Calculations on Os on Ga's site in wurtzite GaN (P63mc) (charge +3, spin 1, about C3v symmetry, nucleus: Os with 4 N at 1.86 to 1.88 Å, part of the defect and with the most spin) with DD-PBE0 on HSE06 geometries (remark: transition-metal guests' couplings missed their lab check; much of the isotropic part may be the PAW potential's error; the PAW potential made test molecules' isotropic parts too large; the orbital term is left out, and may be large; the isotropic part lacks core polarization) yield an isotropic ¹⁸⁹Os hyperfine coupling a of -227 MHz.